DFT results

[DFT (r2SCAN)] elemental silver (Ag) (space group Fm-3m), one hydrogen atom captured by a single vacancy, H next to 5 Ag: shortest H-Ag interatomic distance = 2.05 Å, H–vacancy distance (vacancy on the nearest ideal Ag site) = 2.02 Å